Simulation summary

ordered AlP0.75As0.25 (space group R3m, no. 160), ε_biax = -0.5% in the (0001) plane by RS-DDH → theoretical bandgap 2.07 eV
Ru6Ti2B (space group Fm-3m, no. 225) by HSE12 → theoretical bandgap 0.00 eV
Bi4S4ICl3 (space group P3m1, no. 156) by HSE06+D3(BJ) → theoretical bandgap 2.27 eV
SrPtNi (space group Imma) by HISS+SOC → theoretical bandgap 0.00 eV
ordered W0.5Mo0.5Al (space group Pm, no. 6) by HSE06 → theoretical bandgap 0.00 eV
Ba4PtP (space group P2/m) by LDA → theoretical bandgap 0.00 eV
CsHF (space group C2/m, no. 12), +1.5% axial strain along [100] at fixed cross-section by LDA (remark: doubtful: it relaxed to a cell whose proportions differ from the given one's by over 8%) → theoretical bandgap 5.62 eV
Al2Zr (space group P6/mmm, no. 191), under uniaxial strain of -1.5% in the [1-100] direction by vdW-DF3-opt2 → theoretical bandgap 0.00 eV; vs expt.: unstrained Al2Zr (P63/mmc): band gap = 0 eV (a metal, no gap)
YSbO4 (space group P2_1/c, no. 14) by HSE06 → theoretical bandgap 4.05 eV
SnRe3S6Se2 (space group P3m1, no. 156) by HSE06+D3(BJ) → theoretical bandgap 0.00 eV
Al3GaN3P (space group Amm2, no. 38), at a pressure of 6 GPa by r²SCAN → theoretical bandgap 0.00 eV
HgRbCsTe (space group I-4m2, no. 119) by DD-r2SCANH → theoretical bandgap 3.07 eV
La2Co2O3S2 (space group I4/mmm) by HSE06 (remark: not the ground state; doubtful) → theoretical bandgap 1.33 eV
MoBaS4 (space group I4_1/a, no. 88) by PBEsol → theoretical bandgap 0.96 eV
La2Ru4ZnSn3 (space group P-4m2), on the lattice of La2Ru4ZnGe3 by HSE12s+SOC → theoretical bandgap 0.00 eV
Ga4PAsSb2 (space group P-4m2, no. 115), in the In4PAsSb2 lattice by HISS+SOC (remark: doubtful: the k-points may have missed a band edge, or a crossing of bands) → theoretical bandgap 0.15 eV